First-principles data

beta-quartz-type BeF<sub>2</sub> was studied in DFT-HSE06, where its high-frequency dielectric constant equals 1.69, its index of refraction (n) equals 1.30, its optical birefringence equals 0.002, its optical reflectivity at photon energies below E<sub>g</sub> equals 0.017 and its electronic polarizability equals 1.63 Å³ per formula unit. In the lab, BeF2 (phase not stated) shows a refractive index of 1.328 (at 589 nm).
Hg<sub>3</sub>Se<sub>2</sub>Cl<sub>2</sub> (#199) was studied in r²SCAN+rVV10 and r²SCAN, where its wavenumber of the most intense infrared band equals 110 cm-1, its band strength A of the most intense IR absorption equals 420 km/mol, its total intensity of the IR-active modes equals 931 km/mol and its max. polar LO freq. equals 223 cm-1.